{"compound": "Zn-alloyed rock-salt CaO containing 1 Zn in place of Ca per 16 formula units", "system": "equilibrium I4mm lattice, pseudocubic axes a, b, c from shortest to longest", "method": "r2SCAN+rVV10", "remark": "this method missed its lab check; functionals give different space groups", "ω_soft (E ∥ a) [cm⁻¹]": 64, "b-axis soft-mode frequency [cm⁻¹]": 64, "soft phonon frequency for polarization along c [cm⁻¹]": 46, "soft-mode fraction of the ionic dielectric constant along a": 0.50, "soft-mode dielectric strength normalised to the sum over all polar phonons (E ∥ b)": 0.50, "fraction of the c-axis ionic permittivity due to the soft mode": 0.68}
{"compound": "layered perovskite Sr5Ti4O13 (Ruddlesden-Popper type) with Ba occupying 4 of the Sr sites in every 2 formula units", "system": "lowest arrangement found, stress-free, space group Fmm2, the ideal Ruddlesden-Popper cell's axes a ≤ b", "method": "DFT (PBEsol)", "remark": "the same calculation in r2SCAN+rVV10 missed its lab check; functionals disagree on how polar it is; the cell is polar, so this may be a frozen ferroelectric's response", "ω_soft (E ∥ a) [cm⁻¹]": 88, "b-axis soft-mode frequency [cm⁻¹]": 88, "soft phonon frequency for polarization along c [cm⁻¹]": 175, "soft-mode fraction of the ionic dielectric constant along a": 0.39, "soft-mode dielectric strength normalised to the sum over all polar phonons (E ∥ b)": 0.39, "fraction of the c-axis ionic permittivity due to the soft mode": 0.13}
{"compound": "oxygen-deficient La-doped rutile TiO2 (2 Ti-site La and 1 O vacancy in 16 f.u.)", "system": "lowest-energy arrangement identified, zero stress, space group P1, ideal rutile cell setting with a ≤ b", "method": "DFT (PBEsol)", "remark": "the same calculation in r2SCAN+rVV10 missed its lab check; the rutile cell is partly reconstructed; the rutile cell can't hold a distortion that may lower it; the cell is polar, so this may be a frozen ferroelectric's response; undoped rutile TiO2 comes out much too soft", "ω_soft (E ∥ a) [cm⁻¹]": 28, "b-axis soft-mode frequency [cm⁻¹]": 28, "soft phonon frequency for polarization along c [cm⁻¹]": 28, "soft-mode fraction of the ionic dielectric constant along a": 0.23, "soft-mode dielectric strength normalised to the sum over all polar phonons (E ∥ b)": 0.33, "fraction of the c-axis ionic permittivity due to the soft mode": 0.64}
{"compound": "B1 MgO in which 1 Mg atoms are replaced by B and 1 O atoms by N, in 16 formula units", "system": "most stable configuration found, fully relaxed, monoclinic Cm, pseudocubic a ≤ b ≤ c", "method": "DFT (PBEsol)", "remark": "the same calculation in r2SCAN+rVV10 missed its lab check", "ω_soft (E ∥ a) [cm⁻¹]": 398, "b-axis soft-mode frequency [cm⁻¹]": 402, "soft phonon frequency for polarization along c [cm⁻¹]": 402, "soft-mode fraction of the ionic dielectric constant along a": 0.21, "soft-mode dielectric strength normalised to the sum over all polar phonons (E ∥ b)": 0.09, "fraction of the c-axis ionic permittivity due to the soft mode": 0.09}